Calculated properties

crystal & symmetry & system & experiment & functional & remark & result \\
\hline
BiGaO3 & Cm & - & - & hybrid DFT (HSE06) & - & computed direct band gap 4.08 eV \\
Rb3H2(OH) & #10 & - & - & r²SCAN+rVV10 & - & average volume per atom 21.3 Å³/atom \\
LuNi2In7 & #139 & - & - & DFT (r2SCAN) & - & net spin moment 0.00 Bohr magnetons per atom \\
Mg3W4Se8Br6 & #149 & - & - & hybrid DFT (HSE06) & - & computed direct band gap 2.03 eV \\
CsZnIn2Sb3 & #131 & - & - & r²SCAN+rVV10 & - & formation energy from the elements -0.32 eV/atom \\
K3Au2(CN)2 & #12 & - & - & DFT (r2SCAN) & - & density 4.17 g/cm3; decomposition energy ΔEd (compound minus competing phases) 124 meV atom⁻¹; E_coh 4.12 eV/atom; electronic DOS g(EF) 0.05 per eV per atom \\
rock-salt titanium carbide & #225 & - & linear thermal expansion coefficient 7.4 10⁻⁶/K (mean value) & DFT (r2SCAN) & - & αV/3 at 300 K (r2SCAN, full QHA) 6.0 ppm/K; fraction of the positive thermal expansion cancelled by negative-Grüneisen phonons at 300 K (r2SCAN) 0.0 % \\
CuBe3 & #194 & - & - & anisotropic Eliashberg theory in PBEsol & - & Tc obtained by solving the anisotropic Eliashberg equations 1.3 K \\
K2PbSnO3 & #146 & - & - & DFT (r2SCAN) & - & formation energy from the elements -1.49 eV/atom \\
CaCN2 (calcium cyanamide) & #166 & - & - & r²SCAN+rVV10 with independent particles and HSE06's gap & - & IPA optical dielectric constant 3.37; Abbe number Vd 33.4; difference in optical absorption threshold between polarizations 0.01 eV; linear absorption coefficient at a wavelength of 589 nm 0.00 per μm \\
Mg3NiPt2Sn3 & I-4m2 & wavelength: 633, thickness: 10 & - & r²SCAN, for the best-conducting or the mean polarisation & above a zero of ε1 at 3.05 eV that is too damped to count & energy ħω_pl of the lowest plasma resonance (highest-conductivity or mean polarisation) 15.22 eV \\
Ti(SCN)2Cl2 & #2 & - & - & DFT (r2SCAN) & - & optical dielectric constant 4.51 \\